Crystal & Space group & Method & Remark & Calculated band gap [eV] & experiment \\
\hline
Rb$_{3}$Ba$_{2}$PaS$_{6}$ & C2/m, no. 12 & HSE06 & - & 3.36 & - \\
BiInSe & Pnma, no. 62 & HSE06 & - & 1.03 & - \\
Hf$_{3}$TiSi$_{4}$ & Pm, no. 6 & HSE06 & - & 0.00 & - \\
SrInAsO & P6$_{3}$mc, no. 186 & HSE06 & - & 1.72 & - \\
Ge$_{2}$SiAs$_{3}$ & C2/m, no. 12 & r2SCAN+rVV10 & - & 0.86 & - \\
Nd$_{2}$MoTe$_{3}$O$_{12}$ & Pnma, no. 62 & HSE06 & 4f levels left out & 4.18 & - \\
Ba$_{2}$SiTe$_{5}$ & Cm, no. 8 & HSE06 & - & 0.80 & - \\
Na$_{3}$Mn(BO$_{3}$)(PO$_{4}$) & P2$_{1}$/m, no. 11 & HSE06 & - & 3.64 & - \\
Cr$_{4}$CoIr$_{3}$ & I4/mmm, no. 139 & r²SCAN & - & 0.00 & - \\
Zr$_{3}$Ru$_{4}$Ga & P4/mmm, no. 123 & r²SCAN & - & 0.00 & - \\
SnSe & Fmm2 & HSE06 & - & 0.00 & SnSe (Pnma): band gap 0.9 eV (indirect) \\
SrSb$_{2}$S$_{4}$ & P2$_{1}$/c, no. 14 & HSE06 & - & 2.09 & - \\
Ca$_{2}$CuSn$_{2}$ & C2/m, no. 12 & r²SCAN & - & 0.00 & - \\
TlCaIO$_{6}$ & P$\bar{3}$1c, no. 163 & r²SCAN & - & 2.20 & - \\
C$_{6}$H$_{12}$N$_{2}$O$_{5}$ & C2/c, no. 15 & HSE06 & - & 7.20 & - \\
Sr$_{2}$PdGa$_{2}$ & C2/m, no. 12 & r²SCAN & - & 0.00 & - \\
MnFe2(PO4)2·2H2O & P-1 & HSE06 & - & 4.04 & - \\
C24H22Cl2CoN6O2 & P-1 & HSE06 & - & 3.77 & - \\
Ca$_{2}$FeO$_{4}$ & Cmce, no. 64 & r2SCAN+U & - & 0.00 & - \\
CsTbTe$_{4}$ & P4/nbm, no. 125 & HSE06 & 4f levels left out & 0.69 & - \\
Ni$_{3}$V(PO$_{4}$)$_{4}$ & Pm, no. 6 & HSE06 & - & 0.30 & - \\
PbAc$_{2}$I$_{2}$ & R$\bar{3}$m, no. 166 & HSE06 & - & 0.73 & - \\
La$_{6}$RhIr$_{2}$N & R3, no. 146 & r²SCAN & - & 0.00 & - \\
Ga$_{7}$AlAs$_{8}$ & F$\bar{4}$3m, no. 216 & HSE06 & - & 1.46 & - \\
K$_{2}$DyNpO$_{6}$ & Fm$\bar{3}$m, no. 225 & HSE06 & 4f levels left out & 3.10 & - \\
KHfS$_{3}$ & C2/c, no. 15 & HSE06 & - & 2.63 & - \\
SrBi$_{2}$OsO$_{8}$ & Cmmm, no. 65 & HSE06 & - & 0.48 & - \\
Ba$_{2}$IrAgC & P4/mmm, no. 123 & HSE06 & - & 0.00 & - \\
MnCuAu4 & P4/mmm & r²SCAN & - & 0.00 & - \\
Na$_{6}$ZrO$_{5}$ & I4mm, no. 107 & HSE06 & - & 4.12 & - \\
CsNa2Cu3As2 & R-3m & HSE06 & - & 1.11 & - \\
LaIrPtP$_{2}$ & P4/nmm, no. 129 & r²SCAN & - & 0.00 & - \\